gaseous NI2⁺, triplet, cation of: nitrogen diiodide by r2SCAN-D4//ωB97X-D3(BJ) (remark: the singlet is spin-contaminated, so the true gap may differ much; a ground state's spin is unsure) => relative electronic energy of the singlet (triplet = 0) 0.03 eV
gaseous WClBr2⁺, triplet, cation of: dibromochlorotungsten by r2SCAN-D4//ωB97X-D3(BJ) (remark: the singlet is spin-contaminated, so the true gap may differ much; a ground state's spin is unsure) => relative electronic energy of the singlet (triplet = 0) 0.06 eV